* MoNbN2 (P-6m2): DFT (r2SCAN) density of states N(E) averaged over approximately EF ± 0.2 eV 0.463 states/eV per atom, ⟨vF⟩ 3.982 10⁵ m/s
* ZrCu2Ag (Fm-3m): DFT (PBEsol) density of states N(E) averaged over approximately EF ± 0.2 eV 0.695 states/eV per atom, ⟨vF⟩ 4.256 10⁵ m/s, Hill shear modulus 41.45 GPa, VRH-averaged elastic modulus E 113.2 GPa, elastic stiffness c11 164.0 GPa, elastic stiffness c12 128.6 GPa
* AuAlSe2 (P3m1): DFT (PBEsol) density of states N(E) averaged over approximately EF ± 0.2 eV 0.261 states/eV per atom, ⟨vF⟩ 2.513 10⁵ m/s
* ZrTiSi2 (Pmmm): WC density of states N(E) averaged over approximately EF ± 0.2 eV 0.517 states/eV per atom, ⟨vF⟩ 4.538 10⁵ m/s
* KYPt2Sb2 (Pmm2): DFT (PBE) density of states N(E) averaged over approximately EF ± 0.2 eV 0.335 states/eV per atom
* Ta2NbWC4 (P-6m2): DFT (PBE) density of states N(E) averaged over approximately EF ± 0.2 eV 0.656 states/eV per atom
* ordered Ba0.5Sr0.5Si2 (P-3m1): DFT (PBEsol) density of states N(E) averaged over approximately EF ± 0.2 eV 0.305 states/eV per atom
* PdCo2MnNi4 (P-4m2): DFT (r2SCAN) density of states N(E) averaged over approximately EF ± 0.2 eV 0.807 states/eV per atom, spin polarisation in the vicinity of the Fermi level -64.96 %, highest spin magnetic moment among all atomic sites 3.517 Bohr magnetons
* L21 MnNi2Sb: DFT (r2SCAN) density of states N(E) averaged over approximately EF ± 0.2 eV 0.492 states/eV per atom, ⟨vF⟩ 4.883 10⁵ m/s, spin polarisation in the vicinity of the Fermi level -14.70 %, Hill shear modulus 29.22 GPa, VRH-averaged elastic modulus E 82.27 GPa, elastic stiffness c11 154.1 GPa
* Co2InSb (P21), +0.75% uniaxial strain along [001]: DFT (r2SCAN) (remark: doubtful: the average over energy may be far from the value at the Fermi level itself, and can even change the other way) density of states N(E) averaged over approximately EF ± 0.2 eV 0.561 states/eV per atom
* ZnCdAl (P4mm), -1% uniaxial strain parallel to [110]: DFT-LDA density of states N(E) averaged over approximately EF ± 0.2 eV 0.256 states/eV per atom, ⟨vF⟩ 10.93 10⁵ m/s, elastic strain energy 0.468 meV/atom, σ (uniaxial, tension positive) -0.947 GPa
* Ca2In3As3 (P4mm): DFT (r2SCAN) density of states N(E) averaged over approximately EF ± 0.2 eV 0.291 states/eV per atom
* HfSi3C2Ge2 (P3m1): r²SCAN+rVV10 density of states N(E) averaged over approximately EF ± 0.2 eV 0.255 states/eV per atom
* HfMoS2Te2 (P3m1), -0.8% biaxial strain in the (0001) plane: DFT (PBEsol) density of states N(E) averaged over approximately EF ± 0.2 eV 0.427 states/eV per atom
* Mo2Ni (P-3m1), lattice fixed to that of Ru2Ni: DFT (r2SCAN) density of states N(E) averaged over approximately EF ± 0.2 eV 0.898 states/eV per atom, ⟨vF⟩ 4.081 10⁵ m/s
* LiPdGa2 (Fm-3m), lattice fixed to that of LiPdAl2: DFT (PBEsol) density of states N(E) averaged over approximately EF ± 0.2 eV 0.212 states/eV per atom, ⟨vF⟩ 10.99 10⁵ m/s, direction-averaged ωp 7.154 eV, mean ρ0 × λ over crystal directions 11.24 10⁻¹⁶ Ω m²
* Hf2TiMoN4 (R3m), +2.25% biaxial strain in the (11-20) plane: DFT (PBE) density of states N(E) averaged over approximately EF ± 0.2 eV 0.457 states/eV per atom, elastic strain energy 15.51 meV/atom, average in-plane stress (tensile positive) 10.18 GPa
* Ta4N5 (I4/m), (110) plane strained biaxially by -2%: DFT (PBE) density of states N(E) averaged over approximately EF ± 0.2 eV 0.166 states/eV per atom
* ordered Sn0.25Ge0.75Te (Pm), (001) plane strained biaxially by -1%: vdW-DF (remark: doubtful) density of states N(E) averaged over approximately EF ± 0.2 eV 0.034 states/eV per atom
* SnSi4CGe4 (R3m), at 6 GPa: GFN1-xTB (tight binding) density of states N(E) averaged over approximately EF ± 0.2 eV 0.128 states/eV per atom
* rock-salt TiN (Fm-3m): DFT (r2SCAN) density of states N(E) averaged over approximately EF ± 0.2 eV 0.411 states/eV per atom, ⟨vF⟩ 7.255 10⁵ m/s
* Cu4SnAs (P4mm): DFT (PBEsol) density of states N(E) averaged over approximately EF ± 0.2 eV 0.305 states/eV per atom
* VNiSi (F-43m), (111) plane strained biaxially by +4.5%: DFT-LDA density of states N(E) averaged over approximately EF ± 0.2 eV 1.351 states/eV per atom, ⟨vF⟩ 1.244 10⁵ m/s, spin polarisation in the vicinity of the Fermi level 85.57 %, highest spin magnetic moment among all atomic sites 0.934 Bohr magnetons
* NiCdSn8 (C222): DFT-LDA density of states N(E) averaged over approximately EF ± 0.2 eV 0.478 states/eV per atom
* W3Zr2Si4 (C2/m): DFT (PBEsol) density of states N(E) averaged over approximately EF ± 0.2 eV 0.562 states/eV per atom
* NdVO3 (Pm-3m), at 3 GPa: r²SCAN+rVV10 density of states N(E) averaged over approximately EF ± 0.2 eV 1.415 states/eV per atom, spin polarisation in the vicinity of the Fermi level 99.29 %, highest spin magnetic moment among all atomic sites 3.086 Bohr magnetons
* rutile NbO2 (P42/mnm): DFT (r2SCAN) density of states N(E) averaged over approximately EF ± 0.2 eV 0.471 states/eV per atom
* Ti2CuAl (P4/mmm), lattice fixed to that of Pt2CuAl: DFT (PBE) density of states N(E) averaged over approximately EF ± 0.2 eV 1.129 states/eV per atom, ⟨vF⟩ 2.349 10⁵ m/s, direction-averaged ωp 3.740 eV, intraband plasma frequency ωp (E ∥ ab) 4.041 eV, c-axis Drude plasma frequency 3.050 eV, mean ρ0 × λ over crystal directions 10.14 10⁻¹⁶ Ω m²
* CsCl-type LiHg: DFT (PBE) density of states N(E) averaged over approximately EF ± 0.2 eV 0.295 states/eV per atom, ⟨vF⟩ 12.07 10⁵ m/s
* AgTe3 (R3m): DFT (PBEsol) density of states N(E) averaged over approximately EF ± 0.2 eV 0.572 states/eV per atom, ⟨vF⟩ 6.493 10⁵ m/s
* Lu2NiSi3 (P-6m2): DFT (PBEsol) density of states N(E) averaged over approximately EF ± 0.2 eV 0.694 states/eV per atom
* CoPt2NiAl4 (Amm2), +4.5% biaxial strain in the (001) plane, other dimensions held: DFT (r2SCAN) density of states N(E) averaged over approximately EF ± 0.2 eV 0.509 states/eV per atom, elastic strain energy 64.71 meV/atom, average in-plane stress (tensile positive) 15.53 GPa